Simulation summary

crystal  system  method  remark  charge state of lowest formation energy with E<sub>F</sub> at the silicon valence band edge [e]  defect charge state with the Fermi level at the Si conduction band edge [e]
N on O's site near the interface of SiO2 on Si(001)  0.3 Å deep on the Si side of interface 2, 2 Si bonds at the site  TASK  one site in one model; shallow levels aren't counted  0.00  -1